Simulation summary

amorphous Ga-Zn oxide (Ga:Zn = 5:1), O atom (bonded to 3 Ga; 2.73 Å from the defect) at an O vacancy (charge 0; the missing O was bonded to 3 Ga; nearest metals Ga at 1.5 Å, Ga at 1.6 Å, Ga at 2.1 Å, Ga at 3.6 Å and Ga at 3.7 Å); LAK on r²SCAN geometries (remark: such values missed their lab check; a learned potential made the glass); ¹⁷O NMR quadrupolar coupling parameter C_Q 5.02 MHz